First-principles data

CoPtSi₄ (P4/mmm, #123) was studied in HSE06 (remark: doubtful: it includes the strain energy of another functional's geometry), where its mixing energy relative to CoSi₂ and PtSi₂ in the Fm3̄m structure equals -19.63 meV/atom.
Within PBEsol, Co3PtSi8 (Pm-3m) (remark: doubtful) is found to have a mixing energy relative to CoSi₂ and PtSi₂ in the Fm3̄m structure of 5.307 meV/atom.